Task: estimate the r²SCAN+D3(BJ) result for KMg<sub>4</sub>As<sub>3</sub> (R-3m, rhombohedral).
Answer: formation energy per atom -0.8 eV per atom

Task: estimate the PBEsol result for SrPtGe<sub>3</sub> (I4mm, tetragonal).
Answer: formation energy per atom -0.7 eV per atom